Simulation summary

Crystal; Space group; Case; Functional; Remark; Energy of substitution [eV]
Ti6CN5; P-1; P substituting for N (site 1 of 3), 1 in 10; DFT-r2SCAN; -; 4.1
Hf4CoIr3Sb4; P-43m; Sn substituting for Sb, 1 in 8; DFT-r2SCAN; -; 0.8
sinoite (Si2N2O); -; Ge_N defect, 1 in 16; DFT-PBE; -; 6.6
orthorhombic CaCl2; Pnnm, No. 58; Te_Cl defect, 1 in 16; DFT-r2SCAN; -; 3.6
HfGeO4; I41/a, No. 88; In_Ge defect, 1 in 4; DFT (LDA); doubtful: it includes the strain energy of another functional's geometry; 2.8
PbCdSe2; R-3m, No. 166; In_Pb defect, 1 in 7; PET-OMAD-S (machine-learned potential); -; 0.2
Zr4Pd2O; Fd-3m, No. 227; N_O defect, 1 in 4; SevenNet-l3i5 (machine-learned potential); -; 1.7
HfTiN2; Pmmm, No. 47; C_N defect (next to 2 Hf and 4 Ti), under +0.5% of biaxial strain in the (100) plane ({110} on the underlying cubic axes), 1 in 16; PET-OMat-S (machine-learned potential); -; 1.4
TiMoCoAl5; P4/mmm, No. 123; Sc_Mo defect, 1 in 4; DFT-PBE; doubtful; -0.7
MnFe2NiB2; Fmm2; Cu substituting for Mn, 1 in 6; optB88-vdW; doubtful: it includes the strain energy of another functional's geometry; 1.1
elpasolite Cs2LiYCl6; Fm-3m, No. 225; Rb_Cs defect, 1 in 8; DFT-r2SCAN; -; 0.2
perovskite KMgF3; -; Zn_Mg defect, 1 in 7; DFT-r2SCAN; doubtful: it includes the strain energy of another functional's geometry; 3.8
MgZnO2; P-4m2, No. 115; Al_Zn defect, 1 in 8; r2SCAN+D3(BJ); doubtful; -2.3
rock-salt SrTe; Fm-3m, No. 225; Ba_Sr defect, 1 in 16; DFT (LDA); doubtful: it includes the strain energy of another functional's geometry; 0.1
Mo2SSe2Te; P3m1; As substituting for Te (site 2 of 2), 1 in 6; PBE+D3(BJ); -; 0.3
Ga5AlAs4Sb2; P1, No. 1; Pb_Ga defect (site 3 of 5), 1 in 10; PET-OMat-S+D3(BJ) (machine-learned potential); -; 1.5
Pd2SiGe; Pmc21, No. 26; Al_Si defect, 1 in 8; DFT-PBE; doubtful: it includes the strain energy of another functional's geometry; -0.8
rock-salt ThN; -; S_N defect, 1 in 16; MACE-MPA-0 (machine-learned potential); -; 0.4
RhCo3Si4; R3, No. 146; Ga_Si defect (next to 6 Co, 1 Rh and 6 Si), 1 in 16; DFT-PBE; -; 0.6
Mg2SnSiO6; R3, No. 146; B_Si defect, 1 in 4; PET-OMat-S (machine-learned potential); -; 3.5
In5AlN6; P3m1, No. 156; Si_In defect (site 1 of 5), 1 in 15; PW91; doubtful: it includes the strain energy of another functional's geometry; -2.2
TaNbAsP; Pc, No. 7; Mo_Nb defect, 1 in 8; DFT-r2SCAN; -; 1.1
Li2ZnSi3; Cm; In substituting for Si (next to 3 Li and 4 Si), 1 in 12; DFT-PBE; -; 0.0
α-Si3N4; P31c; Se substituting for N (site 1 of 4), 1 in 16; PBE+D3(BJ); doubtful: it includes the strain energy of another functional's geometry; 6.3